Simulation summary

L12 YTl3 | HSEsol | average DOS within approximately ±0.2 eV of the Fermi level: 0.409 states/eV per atom | ⟨v_F⟩: 8.026 10⁵ m/s
GaCl (C2/m), +1.2% shear strain between [100] and [010] | optPBE-vdW (remark: without LO-TO splitting) | ω_max(Γ): 298 cm^-1
RbKZnSn (P21/m), under biaxial strain of +3.6% in the (001) plane, other dimensions fixed | HSE06 | wavenumber of the lowest-lying optical phonon at the Brillouin zone centre (negative if imaginary): 37.02 cm^-1
Pd3TeS3Se2 (Cm) | MACE-MPA-0 (machine-learned potential) | volume: 20.4 Å³ per atom
NbRuNiCu (Pmmm) | PBEsol | volume: 13.0 Å³ per atom
Pb3ZnS3Te (Pm) | HSE06 | calculated direct gap E_g,dir: 1.900 eV | m_h* (harmonic average over directions): 0.928 m_0
SiGe (P-6m2) | rSCAN | ΔE_f: 0.03 eV atom⁻¹
CdMgSSe (Cm) | B3PW91 | calculated direct gap E_g,dir: 2.980 eV
Cu2ZnSnSe3Te (Cm), (001) plane strained biaxially by +2.4% | PBEsol (remark: without LO-TO splitting) | ω_max(Γ): 209 cm^-1
SrSnP2O8 (C2/m) | HSE06 | calculated bandgap: 5.76 eV [experimental value: SrSnP2O8 (phase not stated): optical gap = 3.76 eV (UV absorption edge, UV-Vis absorption)]
Hf2Ti2BiSb (I4mm) | PBEsol | volume: 20.2 Å³ per atom
LaMgNi2Ga2 (P-3m1), 3 GPa | HSE06 (remark: without LO-TO splitting) | ω_max(Γ): 318 cm^-1
Rb2InBiI6 (R-3), at the lattice parameters of Cs2InBiI6 | r2SCAN | static k value: 22.1
Ga4Te3Se3 (P1), 6 GPa | HISS | calculated direct gap E_g,dir: 2.186 eV
BaMgTl2Cl6 (R-3) | MACE-MPA-0 (machine-learned potential) | wavenumber of the lowest-lying optical phonon at the Brillouin zone centre (negative if imaginary): 33.38 cm^-1
Sr3MgCo2O6 (C2) | HSE06 (remark: not the ground state) | volume: 15.3 Å³ per atom